DFT results

VZrSe4, sheet, +2.4% biaxial strain in its plane
functional: LDA
density of states within about 0.2 eV of the Fermi level: 0.662 states/eV per atom
spin polarisation near the Fermi level: 86.20 %
largest spin moment on one atom: 1.072 μB

FeCoPdMn (space group Pmmm, No. 47)
functional: PBE
net magnetic moment: 1.80 μB/atom